Simulation summary

With r2SCAN+rVV10, we obtain for C10H24Br3HgN (P-1, no. 2) a mean Bader charge (N) of -1.00 e, a mean Bader charge (H) of 0.04 e, a mean Bader charge (Hg) of 0.69 e, a mean Bader charge (C) of 0.09 e and a mean Bader charge (Br) of -0.49 e.